Task: estimate the r²SCAN result for the Ta_Zr defect in HfZr2TiSi8 (Amm2, orthorhombic) (25% Ta substitution).
Answer: DOS within ~0.4 eV of E_F 0.307 states/eV per atom

Task: estimate the PBEsol result for MgCu4Bi (F-43m, cubic).
Answer: DOS within ~0.4 eV of E_F 0.303 states/eV per atom, arithmetic mean of the Voigt and Reuss shear moduli 37.26 GPa, polycrystalline Young's modulus (Hill) 100.1 GPa, elastic stiffness constant C11 141.3 GPa, elastic stiffness constant C12 88.36 GPa and elastic stiffness constant C44 46.85 GPa

Q: What does optB88-vdW give for the Mg_Zn defect (6-fold site) in ScZn2 (P63/mmc, hexagonal) (1 of 24 replaced)?
A: The DOS within ~0.4 eV of E_F is 0.895 states/eV per atom.

Q: What does optB88-vdW give for a neutral Sn-on-Au antisite (next to 1 Ag, 6 In and 1 Sn) in AgIn6Au5Sn3 (P1) (30-atom cell)?
A: The DOS within ~0.4 eV of E_F is 0.337 states/eV per atom.

Task: estimate the r²SCAN result for the V_Te⁰ defect (site 3 of 3) in Mo2Re2S5Te3 (Pm, monoclinic) (periodic cell with 48 atoms).
Answer: DOS within ~0.4 eV of E_F 0.362 states/eV per atom

Task: estimate the PBEsol result for the Mg_Ge⁰ defect in SrMgZn2Ge2 (P-3m1, trigonal) (periodic cell with 24 atoms).
Answer: DOS within ~0.4 eV of E_F 0.271 states/eV per atom

Q: What does revTPSS give for Cu4Al3 (R-3, rhombohedral)?
A: The DOS within ~0.4 eV of E_F is 0.194 states/eV per atom.

Q: What does OFR2 give for the Zn_i⁰ defect in Y2NiZn7 (P-4m2, tetragonal) (periodic cell with 30 atoms)?
A: The DOS within ~0.4 eV of E_F is 0.538 states/eV per atom.

Task: estimate the r²SCAN result for the Cl_S defect (3-fold site) in LaCr6S8 (R-3, rhombohedral) (1 of 16 replaced).
Answer: DOS within ~0.4 eV of E_F 0.380 states/eV per atom

Task: estimate the PBEsol result for the V_Al⁰ defect (next to 3 Al, 12 Co and 1 Nb) in NbMoCo8Al2 (P3m1, trigonal) (periodic cell with 36 atoms).
Answer: DOS within ~0.4 eV of E_F 1.312 states/eV per atom, near-E_F spin polarization -7.39 % and largest atomic spin magnetic moment 0.818 μB

Task: estimate the TM result for the As_Bi defect (next to 8 Bi and 4 Ca) in CaLaBi6 (P4/mmm, tetragonal) (1 of 24 replaced).
Answer: DOS within ~0.4 eV of E_F 0.555 states/eV per atom

Task: estimate the HSE06 result for Sr2InSn (P21/m, monoclinic).
Answer: DOS within ~0.4 eV of E_F 0.424 states/eV per atom

Q: What does AM05 give for In2GaTe3 (C2/m, monoclinic)?
A: The DOS within ~0.4 eV of E_F is 0.429 states/eV per atom.

Q: What does r²SCAN give for the Sn_Hf⁰ defect in HfNi6Sn (P4/mmm, tetragonal) (periodic cell with 32 atoms)?
A: The DOS within ~0.4 eV of E_F is 0.619 states/eV per atom.

Task: estimate the r2SCAN+D3(BJ) result for the V_Nb⁰ defect (4-fold site) in Nb5Si2P (Fmmm, orthorhombic) (periodic cell with 32 atoms).
Answer: DOS within ~0.4 eV of E_F 0.423 states/eV per atom

Task: estimate the HSE06 result for the V_Nb⁰ defect in TaNbWMo (Cmm2, orthorhombic) (periodic cell with 36 atoms).
Answer: DOS within ~0.4 eV of E_F 0.592 states/eV per atom